First-principles data

Task: estimate the r2SCAN meta-GGA result for Cs2Ba2TiNb2O10 in Cmce.
Answer: elongation of the equilibrium crystal habit 1.23, equilibrium crystal shape (ECS) flatness 1.54, area fraction of the dominant facet family in the Wulff shape 42 %, weighted surface energy of the Wulff shape 0.44 J m⁻², 5 nm particle formation energy -2.871 eV per atom and Wulff crystal sphericity 0.86

Q: What does r2SCAN meta-GGA give for Sm₄IrGa₁₂ in Im3̄m, cubic?
A: The elongation of the equilibrium crystal habit is 1, the equilibrium crystal shape (ECS) flatness is 1, the weighted surface energy of the Wulff shape is 1.22 J m⁻², the 5 nm particle formation energy is -0.494 eV per atom, the Wulff crystal sphericity is 0.98 and the proportion of the equilibrium crystal habit covered by {100} faces is 20 %.

Q: What does r2SCAN meta-GGA give for Ti₂CN in I4₁/amd, tetragonal?
A: The elongation of the equilibrium crystal habit is 1.02, the equilibrium crystal shape (ECS) flatness is 1, the weighted surface energy of the Wulff shape is 1.62 J m⁻², the 5 nm particle formation energy is -1.359 eV per atom and the Wulff crystal sphericity is 0.81.

Task: estimate the r2SCAN+rVV10 result for beta-yttrium disilicate in C2/m, monoclinic.
Answer: elongation of the equilibrium crystal habit 1.1, equilibrium crystal shape (ECS) flatness 1.1, area fraction of the dominant facet family in the Wulff shape 37 %, weighted surface energy of the Wulff shape 1.39 J m⁻², 5 nm particle formation energy -3.404 eV per atom and Wulff crystal sphericity 0.92

Task: estimate the r2SCAN meta-GGA result for HoSc₃Se in Cmcm, orthorhombic.
Answer: elongation of the equilibrium crystal habit 1.15, equilibrium crystal shape (ECS) flatness 1.06, area fraction of the dominant facet family in the Wulff shape 19 %, weighted surface energy of the Wulff shape 1.02 J m⁻², 5 nm particle formation energy -0.488 eV per atom and Wulff crystal sphericity 0.95

Q: What does r2SCAN+rVV10 give for In₅Bi₂Te in Cm, monoclinic?
A: The elongation of the equilibrium crystal habit is 1.03, the equilibrium crystal shape (ECS) flatness is 1.07, the area fraction of the dominant facet family in the Wulff shape is 17 %, the weighted surface energy of the Wulff shape is 0.47 J m⁻², the 5 nm particle formation energy is 0.024 eV per atom and the Wulff crystal sphericity is 0.95.

Q: What does r2SCAN meta-GGA give for LiTiW₃Si₈N₁₆ in P6₃/mmc, hexagonal?
A: The elongation of the equilibrium crystal habit is 1, the equilibrium crystal shape (ECS) flatness is 9.59, the area fraction of the dominant facet family in the Wulff shape is 83 %, the weighted surface energy of the Wulff shape is 0.67 J m⁻² and the Wulff crystal sphericity is 0.45.

Q: What does r2SCAN meta-GGA give for Sc₃Ni₈Pt in R3m, rhombohedral?
A: The elongation of the equilibrium crystal habit is 1, the equilibrium crystal shape (ECS) flatness is 1.09, the area fraction of the dominant facet family in the Wulff shape is 22 %, the weighted surface energy of the Wulff shape is 2.02 J m⁻², the 5 nm particle formation energy is -0.287 eV per atom and the Wulff crystal sphericity is 0.96.